Calculations on N occupying the oxygen site in underdense a-InGaZnO<sub>4</sub> (ρ = 5.53 g cm⁻³) (at an O site originally bonded to Ga at 1.90 Å, Zn at 2.02 Å, In at 2.11 Å, Zn at 2.12 Å) with HSE06 (relaxed in HSE06) (remark: a learned potential made the glass; not checked against measurements, and a related check on crystals missed; the RPA puts such levels lower in energy; one site in one model) yield a (+1/−1) CTL below the CBM of 0.94 eV.
With DFT (r2SCAN), we obtain for a-InGaZnO (In:Ga:Zn = 3:1:1) with one O atom replaced by F (at an O site originally bonded to Ga at 2.00 Å, In at 2.19 Å, In at 2.32 Å, In at 2.34 Å) (remark: a learned potential made the glass; not checked against measurements; one site in one model; in a larger cell the conduction band may take its electrons) a (+1/−1) CTL below the CBM of -0.86 eV.
With HISS, we obtain for fluorine incorporated in place of oxygen in an amorphous Ga-Zn-O network (Ga-to-Zn ratio of 5 to 1) (at an O site originally bonded to Ga at 1.87 Å, Ga at 1.93 Å, Ga at 1.95 Å) (remark: a learned potential made the glass; not checked against measurements; one site in one model; includes a lasting rearrangement of the glass) a (+1/−1) CTL below the CBM of 0.32 eV.
Calculations on a-In-Ga-Zn-O (In:Ga:Zn = 2:1:3) containing an O_i defect (at a site where it rests at charge 0 as a peroxide ion, with O bonded to Zn at 1.95 Å, Zn at 2.13 Å, In at 2.24 Å, and O bonded to Zn at 2.02 Å, Ga at 2.16 Å, Zn at 2.47 Å) with hybrid DFT (HSE06) (remark: a learned potential made the glass; not checked against measurements, and a related check on crystals missed; a single hole may be bound too weakly; one site in one model; a lower form of another sort isn't counted) yield a (0/−1) CTL below the CBM of -0.09 eV and a (0/−1) CTL above the VBM of 2.30 eV.